At the r2SCAN level, Cu2MnHfS4 (I-42m) (-1% biaxial strain in the (010) plane) shows an average electron effective mass of 0.93 m_e.
According to PBEsol, YTaN2O (P4mm) (remark: doubtful: it relaxed to a cell whose proportions differ from the given one's by over 8%) has an average electron effective mass of 0.22 m_e.
At the HSE12 level, Li5PTe (P4/mmm) shows an average electron effective mass of 0.39 m_e.
At the r2SCAN level, MgS (P3m1) shows an average electron effective mass of 0.29 m_e.